Simulation summary

Crystal; Space group; System; Theory; Result
NiPtAsI; P3m1; -; WC; "average DOS within approximately ±0.2 eV of the Fermi level 0.622 states/eV per atom; average vF 3.401 10⁵ m/s"
Ta2NbN3; Pmm2; +2% uniaxial strain along [010]; PET-OMat-S (machine-learned potential); mean atomic volume 11.7 A^3/atom
Mg2Zn3O5; R3m; at a pressure of 4 GPa; PBE; electron effective mass m* 0.23 m₀
BVSi2; R3m; at a pressure of 8 GPa; PBEsol; theoretical bandgap energy 0.00 eV